[r2SCAN+rVV10 and r2SCAN] MgZn2Te3 [Cc]: elastic tensor component C44 = 17.8 GPa, elastic tensor component C55 = 17.1 GPa, elastic tensor component C66 = 21.9 GPa, elastic tensor component C15 = 7.1 GPa, elastic tensor component C25 = -6.7 GPa, elastic tensor component C35 = -0.2 GPa